DFT results

Compound; Symmetry; System; Method; Cell volume per atom [Å³ per atom]
AlInMgO₄; R3m, No. 160; +2.4% uniaxial strain along [0001]; SevenNet-l3i5 (machine-learned potential); 11.7
ordered Ta₀.₅Nb₁.₅VC₃; C2/m, No. 12; +0.8% uniaxial strain along [010]; PBEsol; 10.3